Calculated properties

## Sc3PO2 (space group C2/c)
r2SCAN results
ΔEf: -2.52 eV atom⁻¹

## CaLaPd₂Pb₂ (space group #164)
MACE-MPA-0 (machine-learned potential) results
ΔEf: -0.64 eV atom⁻¹

## WV₂S₂Se₄ (space group #156), spins ferromagnetic
LDA results
remark: doubtful: it includes the strain energy of another functional's geometry
ΔEf: -0.80 eV atom⁻¹

## MgCdZn₂Te₄ (space group #119)
r2SCAN results
ΔEf: -0.43 eV atom⁻¹

## NiAu₅ (space group #12)
PBEsol results
ΔEf: 0.04 eV atom⁻¹

## Sc₂Ag₂Cu₂InSn (space group #115)
LDA results
ΔEf: -0.36 eV atom⁻¹

## Zr₂ReTe₆ (space group #12)
rev-vdW-DF2 results
ΔEf: -0.49 eV atom⁻¹

## C18H12N2S2 (space group P-1)
HSE06+D3(BJ) results
ΔEf: 0.02 eV atom⁻¹

## ZrPt₂S₂Se₄ (space group #164)
TPSS results
remark: doubtful: it includes the strain energy of another functional's geometry
ΔEf: -0.75 eV atom⁻¹

## Sr₂AuSn (space group #38)
r2SCAN results
ΔEf: -0.72 eV atom⁻¹

## V₂Fe₃Ni₃ (space group #47)
PET-OMat-S (machine-learned potential) results
ΔEf: -0.17 eV atom⁻¹

## Sn2Zn2TeSSe2 (space group P3m1)
r2SCAN+rVV10 results
ΔEf: -0.43 eV atom⁻¹